Calculated properties

PBE predicts that HfZrNi2Sn2 (space group R3m) (remark: doubtful: it includes the strain energy of another functional's geometry) has an E_f of -0.58 eV/atom.

PBE gives Pd₂GeSi (space group Pmn2₁, #31) an E_f of -0.49 eV/atom.

SevenNet-0 (machine-learned potential) predicts that TaNb₃Co₈ (space group R3m, #160) has an E_f of -0.20 eV/atom.

PET-OMat-S (machine-learned potential) gives HfNi₂Sb (space group P6₃/mmc, #194) an E_f of -0.54 eV/atom.

PBE+D3(BJ) gives PbO-type iron telluride an E_f of -0.07 eV/atom.

PBE predicts that HfSiO4 (space group I41/amd) (remark: doubtful: it includes the strain energy of another functional's geometry) has an E_f of -3.20 eV/atom. As measured, HfSiO4 (I41/amd) has a formation enthalpy of -2050.6 kJ/mol (hafnon (zircon structure), 298 K, drop solution calorimetry).

PW91 gives an atomically thin sheet of 2H-tungsten disulfide (space group P6₃/mmc, #194) (1 layer) (remark: doubtful: it includes the strain energy of another functional's geometry) an E_f of -0.86 eV/atom.

SCAN predicts that TiHfNbC₃ (space group P3m1, #156) (remark: doubtful: it includes the strain energy of another functional's geometry) has an E_f of -0.94 eV/atom.